Within r2SCAN, stannite Cu2HgGeS4 [I-42m] (-0.75% uniaxial strain along [110]) is found to have a strain averaged over the two transverse directions of 0.244 %.
Within HSE06, Cd1 S1 Te2 Zn2 [I-4m2] (+3% uniaxial strain along [001]) is found to have a strain averaged over the two transverse directions of -1.084 %.
Within HSE06, Cd1 Se2 Te3 Zn4 [R3m] (-2% uniaxial strain along [1-100]) is found to have a strain averaged over the two transverse directions of 0.578 %.
Within r2SCAN, Al2 Ru1 [I4/mmm] (-2.25% uniaxial strain along [110]) is found to have a strain averaged over the two transverse directions of 0.552 %.